Calculated properties

Q: What does r²SCAN give for Mn7VO12 (space group F-43m)?
A: The maximum local moment m_max is 4.23 μ_B, the μ_0M_s is 1.61 T, the absolute spin polarisation at the Fermi level is 100 % and the min(E_non-FM) − EFM is 19 meV per magnetic atom.

In the lab, Ni2MnSn (Fm-3m) shows a saturation magnetisation of 0.754 T (full Heusler, approximate value).
Task: estimate the r2SCAN+rVV10 result for Heusler Ni2MnSn (space group Fm-3m).
Answer: maximum local moment m_max 3.82 μ_B, μ_0M_s 0.95 T, absolute spin polarisation at the Fermi level 22 % and min(E_non-FM) − EFM 85 meV per magnetic atom